C22H28CoN2O10 (P-1) by r²SCAN+rVV10 -> Vzz(N) -7.16 ×10²¹ V/m², quadrupole asymmetry parameter for nitrogen 0.16, N NQCC (absolute value) 3.54 MHz, N NQR frequency ν_NQR (highest line) 2.79 MHz, Vzz(Co) -12.1 ×10²¹ V/m², quadrupole asymmetry parameter for cobalt 0.42
Ca₂PI (R3̄m) by r²SCAN+rVV10 -> Vzz(I) 4.42 ×10²¹ V/m², quadrupole asymmetry parameter for iodine 0.00, I NQCC (absolute value) 73.5 MHz, I NQR frequency ν_NQR (highest line) 22.1 MHz
K₄SnGeSe₆ (P1) by r²SCAN+rVV10 -> Vzz(Sn) -11.7 ×10²¹ V/m², quadrupole asymmetry parameter for tin 0.99, Vzz(Ge) -7.66 ×10²¹ V/m², quadrupole asymmetry parameter for germanium 0.96, Ge NQCC (absolute value) 36.3 MHz, Ge NQR frequency ν_NQR (highest line) 5.58 MHz
TiZn (P4/mmm) by DFT (r2SCAN) -> Vzz(Ti) 1.94 ×10²¹ V/m², quadrupole asymmetry parameter for titanium 0.00, Ti NQCC (absolute value) 11.6 MHz, Ti NQR frequency ν_NQR (highest line) 2.48 MHz, Vzz(Zn) -4.21 ×10²¹ V/m², quadrupole asymmetry parameter for zinc 0.00